Simulation summary

Q: What does r2SCAN+rVV10 give for the reaction O(g) → O(surface) on initially bare Nb(110), after adsorbing 13.0 O per nm² (0.92 nm² cell) (remark: this method missed its lab check)?
A: The average reaction energy from zero to this coverage is -7.66 eV.

Q: What does HSE06 give for a Si dangling bond backed by two O and one Si near the SiO<sub>2</sub>/Si(001) interface (model 2) (0.9 Å into the amorphous SiO2 from interface 1, total charge +1, reaction: Si-F → bare Si + F in a nearby bond) (remark: one path at one site in one model; the bonds that change differ from those named; not checked against measurements)?
A: The E<sub>FS</sub> relative to neutral passivated site + hole at Si VBM is 0.87 eV.

Q: What does rev-vdW-DF2 give for CCHCHCHCHC* → CCHCHCHCC* + H* on Ir(111) already carrying 3.9 × 10¹⁴ N adatoms/cm² (surface cell area 1.03 nm²) (remark: this method missed its lab check on clean surfaces' barriers)?
A: The transition-state energy relative to the separately adsorbed products is 1.15 eV and the ΔE<sub>a</sub>,app (covered − clean), with gas-phase reference states is 1.03 eV.

Q: What does HSE06 (partly with r2SCAN force constants) + T-matrix and Boltzmann transport give for the point defect Fe<sub>Si</sub> in 4H-carborundum (P6<sub>3</sub>mc) (4H, Si(h) site, charge state +2, 2 unpaired electrons, free-carrier scattering neglected, defect concentration 1×10²⁰ cm⁻³, directionally averaged) (remark: the same calculation in r2SCAN missed its lab check on dopants that give free carriers; the defect's scattering is probably a little low; leaves out scattering by the defect's spin or reorientation; from a small supercell, whose images affect the defect strongly)?
A: The phonon thermal conductivity at room temperature with defect-induced force-constant changes but no mass difference is 298 W m-1 K-1.

Q: What does RPBE-D3//r2SCAN+rVV10 give for octafluorocyclobutane adsorbed on amorphous HfO2 with 6.7 F per nm² (molecularly adsorbed at 0.84 per nm²) (remark: not checked against measurements; one small patch, and a learned potential made the glass; the surface is metastable, as it has a lower form)?
A: The adsorption energy, defined as E(adsorbate/surface) − E(surface) − E(free adsorbate) is -0.31 eV.

Q: What does TASK on r2SCAN geometries give for GaP (F-43m) with Ge replacing 3.12% of the P atoms (7.7×10²⁰ cm⁻³) (periodic dopants in the neutral charge state, lattice vectors of the r2SCAN-relaxed undoped host, spin-orbit effects omitted) (remark: not checked against measurements)?
A: The Fermi level position below the VBM in a rigid-band model of the undoped host with the same number of holes is 0.229 eV and the rigid-band DOS at E<sub>F</sub> of the host at the same p-type carrier concentration is 5.2e+21 per eV per cm³.

Q: What does r2SCAN ΔSCF on HSE06 geometries give for an Al atom (bonded to 4 O at 1.74 to 1.78 Å; 2.2 Å from the defect's centre; 0.1 Å into the amorphous InGa3Zn2O8 from the interface) at an O vacancy (charge 0; 0.2 Å into the amorphous InGa3Zn2O8 from the interface) in a stack of amorphous Al2O3 on amorphous InGa3Zn2O8 (remark: atoms' shifts narrowly missed their lab check; one small model of the interface; the frozen core made Al's shifts 12% off in test molecules; includes this model's interface dipole)?
A: The core-level shift (CLS) of Al 2p from its mean binding energy inside the pristine (defect-free) amorphous Al<sub>2</sub>O<sub>3</sub> is -0.09 eV.

Q: What does HSE06 give for C<sub>N</sub>–Va<sub>Al</sub> in w-aluminium nitride (net spin moment: 1 μB for charge +3, 0 μB for charge +2) (remark: it has rearranged away from the named sites; the same atoms are lower as another defect; an unsure charge correction)?
A: The ΔQ (+3/+2) is 2.11 amu^½ Å and the largest single-atom relaxation between charge states +3 and +2 is 0.28 angstrom.

Q: What does HSE06 on r2SCAN geometries give for a-SiOₓ with x = 1.75 and one extra Ga atom (charge state 0, averaged over the lowest-energy site in each cell) (remark: not checked against measurements; the glass is a bond-switching model)?
A: The insertion energy relative to an isolated Ga atom is -0.33 eV.

Task: estimate the HSE06 result for a (V_O + 2F) defect near the interface of Al<sub>2</sub>O<sub>3</sub> with the GaN(0001) substrate (interface 2, GaN (000-1) (N face)/amorphous Al<sub>2</sub>O<sub>3</sub>, d = 1.1 Å into the Al<sub>2</sub>O<sub>3</sub>) (remark: one site in one model; the defect moves or rebonds away from this site; not checked against measurements).
Answer: −ΔE for the capture of 2 free F atoms, with q = 0 before and after capture 10.24 eV, energy gained on binding 2 isolated fluorine atoms, Fermi level at mid-gap of GaN 10.24 eV and binding energy of 2 F atoms with respect to free atoms, positive for bound, Fermi level at the GaN conduction-band edge 10.24 eV

Q: What does PBEsol on r2SCAN geometries give for an extra Sb atom in amorphous Ru37Ta37N26 (relaxed from the largest voids, mean over sites) (remark: the same calculation in r2SCAN missed its lab check; a learned potential made the glass; single hops understate the barrier to diffusion)?
A: The minimum single-hop barrier is 3.10 eV and the dissolution energy at the saddle point of the lowest-barrier hop, relative to bulk Sb is 3.75 eV.

Task: estimate the LAK on r2SCAN geometries result for an O atom (of a hydroxyl; neighbours Ga at 2.10 Å (which has 6 O), In at 2.13 Å (6 O), In at 2.33 Å (5 O); H at 0.980 Å; 0.98 Å from the defect) at interstitial H (charge +1; as a hydroxyl; nearest metals Ga at 2.3 Å, In at 2.4 Å, Ga at 2.5 Å, In at 2.7 Å and Ga at 2.8 Å) in a-In-Ga-O (cation ratio In:Ga = 1:5) (remark: such values missed their lab check; a learned potential made the glass).
Answer: ¹⁷O C_Q 5.21 MHz and η<sub>Q</sub> 0.87